Simulation summary

Within rSCAN, Al_Y[0] in Al2N4ScY (P2/m, monoclinic) (calculated in a cell of 32 atoms) is found to have a calculated largest energy gap near the Fermi level of 1.391 eV and a calculated energy of the lowest unoccupied state relative to the highest occupied state of 1.391 eV.
Ag2HgBr2I2 (C2) was studied in HISS, where its calculated largest energy gap near the Fermi level equals 2.756 eV and its calculated energy of the lowest unoccupied state relative to the highest occupied state equals 2.756 eV.
Within WC, YScO3 (R3) is found to have a calculated largest energy gap near the Fermi level of 4.293 eV and a calculated energy of the lowest unoccupied state relative to the highest occupied state of 4.293 eV. As measured, YScO3 (phase not stated) has a band gap of 5.8 eV (film, co-sputtered on Ge).
Within rev-vdW-DF2, Pb_Sn (site 3 of 5) in ordered Sn0.875Ge0.125O (P4mm, tetragonal) (site fraction 1/14) is found to have a calculated largest energy gap near the Fermi level of 0.432 eV and a calculated energy of the lowest unoccupied state relative to the highest occupied state of 0.432 eV.
I_Te (next to 6 Li and 3 Na) in LiNaTe (P-62m, hexagonal) (site fraction 1/9) was studied in DFT-HSE06, where its calculated largest energy gap near the Fermi level equals 2.269 eV and its highest spin magnetic moment among all atomic sites equals 0.027 μB.
Within DFT-HSE06, Ca_I[0] in Ca2IKO6 (R3, rhombohedral) (calculated in a cell of 40 atoms) (remark: doubtful) is found to have a calculated largest energy gap near the Fermi level of 1.425 eV.
Within r²SCAN0, PtS10Sn2Zr2 (P3m1, trigonal) is found to have a calculated largest energy gap near the Fermi level of 2.204 eV and a calculated energy of the lowest unoccupied state relative to the highest occupied state of 2.204 eV.
Pb6S2SeTe3 (C2) was studied in DFT-r2SCAN, where its calculated largest energy gap near the Fermi level equals 0.750 eV and its calculated energy of the lowest unoccupied state relative to the highest occupied state equals 0.750 eV.
AlCr2S6Sc (R3, rhombohedral) was studied in DD-RSH-CAM, where its calculated largest energy gap near the Fermi level equals 1.753 eV, its calculated energy of the lowest unoccupied state relative to the highest occupied state equals 1.753 eV and its highest spin magnetic moment among all atomic sites equals 3.047 μB.
Within DFT-HSE06, Cr_Ti[0] (site 1 of 2) in AgCrS4Ti (P2, monoclinic) (calculated in a cell of 28 atoms) (remark: doubtful: the moment doesn't fit the electron count, so bands are partly filled on this k-mesh) is found to have a calculated largest energy gap near the Fermi level of 0.926 eV, a calculated energy of the lowest unoccupied state relative to the highest occupied state of 0.000 eV, a net spin magnetisation per cell of 14.75 μB and a highest spin magnetic moment among all atomic sites of 3.028 μB.
Within HSE12, V_Au[0] in a sheet of AuInTe2 (calculated in a cell of 32 atoms) is found to have a calculated largest energy gap near the Fermi level of 1.481 eV, a calculated energy of the lowest unoccupied state relative to the highest occupied state of 1.481 eV, a net spin magnetisation per cell of 1 μB and a highest spin magnetic moment among all atomic sites of 0.334 μB.
Pb_Ge in germanium monosulfide (GeS) (P21/m, monoclinic) (6.25% Pb-doped) was studied in optB86b-vdW (remark: doubtful: the cells may differ in a second way, such as a distortion that only some of them made, so their differences needn't come from the stated change), where its calculated largest energy gap near the Fermi level equals 0.642 eV and its calculated energy of the lowest unoccupied state relative to the highest occupied state equals 0.642 eV. When undoped GeS (Pnma) is measured, the band gap is 1.8 eV (300 K).